1. Ca6Cu2Sn7 [C2/m]: DFT (r2SCAN) mean on site force constant (Ca) 58 N/m, mean on site force constant (Cu) 60 N/m, mean on site force constant (Sn) 84 N/m
2. Zr2Br3Cl3 [No. 189]: r2SCAN+rVV10 mean on site force constant (Zr) 200 N/m, mean on site force constant (Br) 79 N/m, mean on site force constant (Cl) 87 N/m
3. AgMnF4 [No. 14]: r2SCAN+U mean on site force constant (Ag) 57 N/m, mean on site force constant (Mn) 388 N/m, mean on site force constant (F) 111 N/m
4. Mg3Si4O10(OH)2 [No. 2]: r2SCAN+rVV10 mean on site force constant (Mg) 202 N/m, mean on site force constant (H) 289 N/m, mean on site force constant (Si) 760 N/m, mean on site force constant (O) 377 N/m
5. MgZnSnSe4 [No. 82]: r2SCAN+rVV10 mean on site force constant (Mg) 95 N/m, mean on site force constant (Zn) 96 N/m, mean on site force constant (Sn) 200 N/m, mean on site force constant (Se) 119 N/m
6. CsCuS [No. 63]: r2SCAN+rVV10 mean on site force constant (Cs) 25 N/m, mean on site force constant (Cu) 130 N/m, mean on site force constant (S) 122 N/m
7. Pd3TlH [Pm-3m]: DFT (r2SCAN) mean on site force constant (Pd) 99 N/m, mean on site force constant (Tl) 109 N/m, mean on site force constant (H) 10 N/m
8. NaSmSe2 [R-3m]: r2SCAN+rVV10 mean on site force constant (Na) 29 N/m, mean on site force constant (Sm) 121 N/m, mean on site force constant (Se) 88 N/m
9. 6H-perovskite Ba3FeRu2O9: r2SCAN+U mean on site force constant (Ba) 92 N/m, mean on site force constant (Fe) 161 N/m, mean on site force constant (Ru) 497 N/m, mean on site force constant (O) 157 N/m
10. Cs2SeBr4Cl2 [No. 139]: r2SCAN+rVV10 mean on site force constant (Cs) 27 N/m, mean on site force constant (Se) 175 N/m, mean on site force constant (Br) 52 N/m, mean on site force constant (Cl) 52 N/m
11. Sr2Ca2P2O [I4/mmm]: DFT (r2SCAN) mean on site force constant (Sr) 67 N/m, mean on site force constant (Ca) 118 N/m, mean on site force constant (P) 76 N/m, mean on site force constant (O) 131 N/m
12. Mn3PtS8 [No. 166]: r2SCAN+rVV10 mean on site force constant (Mn) 198 N/m, mean on site force constant (Pt) 322 N/m, mean on site force constant (S) 145 N/m
13. SrMo2O5(SeO3)2 [No. 2]: r2SCAN+rVV10 mean on site force constant (Sr) 109 N/m, mean on site force constant (Mo) 778 N/m, mean on site force constant (Se) 538 N/m, mean on site force constant (O) 257 N/m
14. CrVMoO7 [No. 2]: r2SCAN+U mean on site force constant (Cr) 336 N/m, mean on site force constant (V) 767 N/m, mean on site force constant (Mo) 949 N/m, mean on site force constant (O) 274 N/m
15. SrMg5Bi4 [No. 164]: r2SCAN+rVV10 mean on site force constant (Sr) 56 N/m, mean on site force constant (Mg) 56 N/m, mean on site force constant (Bi) 82 N/m
16. Y5Ge3 [P63/mcm]: DFT (r2SCAN) mean on site force constant (Y) 99 N/m, mean on site force constant (Ge) 95 N/m
17. Y4Ga2O9 [No. 14]: DFT (r2SCAN) mean on site force constant (Y) 220 N/m, mean on site force constant (Ga) 399 N/m, mean on site force constant (O) 202 N/m
18. Rb2Se2O7 [No. 15]: DFT (r2SCAN) mean on site force constant (Rb) 36 N/m, mean on site force constant (Se) 926 N/m, mean on site force constant (O) 263 N/m
19. LiOH·H2O [C2/m]: r2SCAN+rVV10 mean on site force constant (Li) 90 N/m, mean on site force constant (O) 421 N/m, mean on site force constant (H) 238 N/m
20. Ca2LaNbO6 [No. 146]: DFT (r2SCAN) mean on site force constant (Ca) 141 N/m, mean on site force constant (La) 202 N/m, mean on site force constant (Nb) 445 N/m, mean on site force constant (O) 163 N/m
21. AsSeI [No. 14]: r2SCAN+rVV10 mean on site force constant (As) 120 N/m, mean on site force constant (Se) 116 N/m, mean on site force constant (I) 50 N/m
22. MgCdTe2 [No. 160]: r2SCAN+rVV10 mean on site force constant (Mg) 79 N/m, mean on site force constant (Cd) 77 N/m, mean on site force constant (Te) 100 N/m
23. NbVO4 [No. 14]: r2SCAN+U mean on site force constant (Nb) 383 N/m, mean on site force constant (V) 296 N/m, mean on site force constant (O) 202 N/m
24. Y3O3Se [No. 148]: DFT (r2SCAN) mean on site force constant (Y) 201 N/m, mean on site force constant (O) 158 N/m, mean on site force constant (Se) 121 N/m
25. BaAgAuGeSe4 [No. 5]: r2SCAN+rVV10 mean on site force constant (Ag) 60 N/m, mean on site force constant (Ba) 50 N/m, mean on site force constant (Au) 98 N/m, mean on site force constant (Ge) 211 N/m, mean on site force constant (Se) 114 N/m
26. In2S3 (indium sulphide) [No. 169]: r2SCAN+rVV10 mean on site force constant (In) 155 N/m, mean on site force constant (S) 126 N/m
27. Sr3P2 [I-42d]: r2SCAN+rVV10 mean on site force constant (Sr) 72 N/m, mean on site force constant (P) 79 N/m
28. MgNiO2 [R-3m]: r2SCAN+U mean on site force constant (Mg) 185 N/m, mean on site force constant (Ni) 206 N/m, mean on site force constant (O) 190 N/m
29. Ba2CaUO6 [No. 14]: DFT (r2SCAN) mean on site force constant (Ba) 89 N/m, mean on site force constant (Ca) 150 N/m, mean on site force constant (U) 665 N/m, mean on site force constant (O) 135 N/m
30. ZrTiN2 [No. 123]: DFT (r2SCAN) mean on site force constant (Zr) 283 N/m, mean on site force constant (Ti) 118 N/m, mean on site force constant (N) 204 N/m
31. Ca3Ir(CN)3 [No. 176]: DFT (r2SCAN) mean on site force constant (Ca) 92 N/m, mean on site force constant (Ir) 468 N/m, mean on site force constant (C) 572 N/m, mean on site force constant (N) 443 N/m
32. In4GeS4 [No. 205]: DFT (r2SCAN) mean on site force constant (In) 136 N/m, mean on site force constant (Ge) 153 N/m, mean on site force constant (S) 120 N/m